Computed values

With r2SCAN+rVV10, we obtain for the band of the symmetric Ru-C stretch of CH bonded to two C and Ru (mixed with the Ru-O stretch of OH bonded to Ru and Si; one mode per cell) at the reacting site before the step O-H* + O-Ru(C5H5)* → (O)2Ru* + CpH (earlier: RuCp2 binds at O-H and loses Cp as CpH) on amorphous SiO2 surface with 4.1 OH groups per nm² (cell covering 1.5 square nanometres) (remark: such values missed their lab check in r2SCAN+rVV10; one small patch, and a learned potential made the glass; less sure, as it couples to atoms that were held) a harmonic frequency of 403 cm⁻¹ and a harmonic frequency ω of the deuterated analog (D for H) of 379 cm⁻¹.
Calculations on Si-terminated Mo3Si(110) with one Mo atom 2.4 Å below the surface replaced by Sc with rev-vdW-DF2 (remark: this method missed its lab check on pure metals) yield an E_f(Sc_Mo) with respect to solid Sc and Mo of 0.18 eV and an energy of segregation from the corresponding site 4.1 Å deep to this site (negative if favorable) of 0.29 eV.
With r2SCAN+rVV10, we obtain for the band of the bend of CH bonded to three C (mixed with the motion of the slab's own bonds; 10 modes per cell) at the reacting site before the step C-H* + Hf(NMe2)4 → C-Hf(NMe2)3* + HNMe2 on H-terminated diamond(111) (one H per surface C atom) (cell covering 0.9 square nanometres) a harmonic frequency ω of the band's lowest-frequency mode of 1244 cm⁻¹ and an upper end of the band's harmonic frequency range of 1292 cm⁻¹.
With RPBE, we obtain for Sn diffusion in bulk Ir (remark: the same calculation in r2SCAN missed its lab check) a Sn_Ir–V_Ir pair migration barrier of 2.50 eV.
Calculations on an O atom (bonded to 3 Ga at 1.85 to 1.99 Å) in amorphous In-Ga-O with In:Ga = 1:5 (quenched, defect-free, sample ID 5) with r2SCAN (remark: such values missed their lab check; a learned potential made the glass) yield a ¹⁷O QCC (C_Q) of 5.57 MHz and an electric-field-gradient (EFG) asymmetry η of 0.32.
Calculations on the reaction Zn-O + HCl → Zn-Cl + H-O of one molecule with one Zn-O bond in amorphous-phase Zn2SiO4 (one representative bond of length 2 Å between the attacked Zn (bound to 5 O) and the departing O (bound to 4 Zn, at 87°, 119° and 126° to the bond)) with rev-vdW-DF2 on r2SCAN+rVV10 geometries (remark: the same calculation in r2SCAN+rVV10 missed its lab check on reaction energies; a learned potential made the glass; other bonds change too; the search is unsure in glasses with a metal; the molecule falls apart with no barrier; includes a lasting rearrangement of the glass) yield an energy change on reaction, starting from the free gas and the gas-free glass (negative when favoured) of 0.52 eV.
With LDA, we obtain for perovskite SrZrO3 with 1 Ta for Zr and 1 N for O in 8 formula units (lowest arrangement found, stress-free, space group P1, pseudocubic axes a ≤ b ≤ c, single domain at 0 K and fixed strain) (remark: the same calculation in r2SCAN+rVV10 missed its lab check; the cell is polar, so this may be a frozen ferroelectric's response) an avg. static dielectric constant κ of 36.2, a static relative permittivity along the a axis of 38.1, a b-axis static k value of 35.8 and a static relative permittivity along the c axis of 34.8.
With r2SCAN+rVV10, we obtain for SiMe3(NHSiMe3) adsorbed on hydroxylated monoclinic HfO2(-111), with 2.3 terminal OH, 2.3 bridging OH and 2.3 H2O per nm² (molecular adsorbate, areal density 0.76 nm⁻²) (remark: not checked against measurements) an energy of adsorption, negative when adsorption is favorable of -1.01 eV.
With binary-encounter-Bethe (BEB) theory on G0W0 levels//ωB97X-D3(BJ), we obtain for gaseous Mo(NtBu)H (name: (tert-butylimido)hydridomolybdenum) (remark: not checked against measurements) a total electron impact ionisation cross-section at 8 eV of 0.0453 Å², a total electron impact ionisation cross-section at 10 eV of 0.629 Å², a total electron impact ionisation cross-section at 12 eV of 1.82 Å², a total electron impact ionisation cross-section at 15 eV of 4.31 Å², a total electron impact ionisation cross-section at 20 eV of 8.99 Å² and a total electron impact ionisation cross-section at 30 eV of 15.2 Å².
Calculations on magnesium and niobium co-doped ZrO2, monoclinic P21/c polymorph, 3.12% and 6.25% of cation sites respectively (no applied stress, one SQS realization with cell contents Zr29Nb2MgO64) with r2SCAN+rVV10 yield an effective coordination number (ECN) of Nb of 6.6.
With r2SCAN+rVV10, we obtain for the reaction In-O + H2S → In-SH + H-O of one molecule with one In-O bond in amorphous-phase InGaZnO4 (one site picked for a low TS, d(In–O) = 2.09 Å, CN(attacked In) = 5 O, CN(leaving O) = 1 Zn + 2 In, angles to the bond at O = 93°, 132°) (remark: this method missed its lab check on reaction energies; a learned potential made the glass; other bonds change too; the search is unsure in glasses with a metal; the molecule falls apart with next to no barrier; includes a lasting rearrangement of the glass) a reaction free energy ΔG (T = 25 °C, p = 1 bar for each gas) of 0.59 eV, a reaction free energy ΔG (T = 400 °C, p = 1 bar for each gas) of 1.26 eV and a reaction free energy ΔG (T = 900 °C, p = 1 bar for each gas) of 2.11 eV.
With harmonic transition-state theory on r2SCAN+rVV10//rev-vdW-DF2, we obtain for Co(tmeda)Cl2(ads) + SiH3(ads) → Co(tmeda)Cl(ads) + SiH3Cl(ads) on CoSi2(110) with mixed Co/Si termination (tmeda: tetramethylethylenediamine) (remark: the same calculation in rev-vdW-DF2 missed its lab check on barriers; only an estimate, as no saddle converged; further bonds break past the saddle) a log10 of the forward reaction rate per site in s⁻¹ at unit coverages and 200 °C of 9.1, a log10 of the forward reaction rate per site in s⁻¹ at unit coverages and 300 °C of 10.2, a log10 of the forward reaction rate per site in s⁻¹ at unit coverages and 400 °C of 10.9 and a log10 of the reverse rate coefficient in s⁻¹ per surface site at 300 °C, for unit coverages of the reacting species of 13.1.